Ir(CH2CHCH2)(CO)2 adsorbate on Ir(111) by rev-vdW-DF2 → shortest Ir_ads–Ir_surf distance 2.56 Å, nearest surface Ir distance from adsorbate C 1.93 Å, max. Ir-C bond length (adsorbate) 2.17 Å, maximum C-C bond length within the adsorbate 1.43 Å, d_C–O of the adsorbed species 1.18 Å